Simulation summary

crystal	symmetry	case	theory	remark	result	experiment
monoclinic PdTeSe4	No. 10	-	DFT-HSE06	-	density of electronic states g(E) within roughly 0.4 eV on either side of the Fermi level 0.246 states/eV per atom; maximum phonon frequency at Γ (simulation cell) 242.4 cm-1	-
monoclinic TlPF4	No. 5	-	DFT-PBEsol	-	computed smallest direct gap 4.007 eV	-
hexagonal TiSi2C3	No. 186	-	DD-r2SCANH	-	computed band gap Eg 1.87 eV	-
orthorhombic YGe3	No. 63	+2% uniaxial strain along [010], other dimensions held	optB86b-vdW	-	density of electronic states g(E) within roughly 0.2 eV on either side of the Fermi level 0.309 states/eV per atom	-
tetragonal Al2B3N5	No. 119	at 4 GPa	DFT-PBEsol	-	static dielectric constant ε0 9.2	-
trigonal Zr2TiS3Se3	No. 156	-	rVV10	doubtful: the gap is so narrow that the bands may be inverted	me* 0.85 m0	-
monoclinic Al6AsP2Sb3	No. 12	-	PET-OMAD-S (machine-learned potential)	-	G_Hill 34.15 GPa; isotropic Young's modulus in the Voigt–Reuss–Hill (VRH) scheme 88.99 GPa; isotropic Poisson ratio (VRH) 0.303; polycrystalline P-wave velocity 5.071 km s⁻¹; transverse wave speed cT in a polycrystalline solid 2.696 km s⁻¹; θD from the mean sound velocity 332.9 K	-
Ag3SO4F	P-43m	-	DFT (LDA)	-	me* 0.41 m0	-
Mg2GeO4	Fd-3m	-	DFT (LDA)	-	computed band gap Eg 3.33 eV	Mg2GeO4 (spinel, Fd-3m): optical gap = 5.1 eV (film, spectroscopic ellipsometry)
tetragonal ordered Cd0.75Mg0.25Se	No. 121	-	WC	-	mean atomic volume 27.5 Å^3/atom	-
tetragonal Cs2SeI4	No. 139	+2.4% biaxial strain in the (001) plane, other dimensions held	r2SCAN+D3(BJ)	without LO-TO splitting	highest phonon wavenumber at q = 0 (without LO–TO splitting) 136 cm-1	-
tetragonal ZrVSn	No. 139	-	r2SCAN+SOC	-	heat of formation -0.34 eV atom⁻¹	-